Computed values

[r2SCAN + spin-orbit coupling] HfNaCsSe3 in #63: magnitude of the valence-band spin splitting = 0.00 meV, k-linear spin-splitting coefficient of the valence band = 0.00 eV Å, conduction-electron spin splitting = 0.00 meV, linear spin-splitting coefficient of the conduction band = 0.00 eV Å
[r²SCAN] Ru2Ba2Si2C in #12: mean Ba Bader volume = 27.0 Å³, mean Ru Bader volume = 21.7 Å³, mean Si Bader volume = 22.8 Å³, mean C Bader volume = 14.0 Å³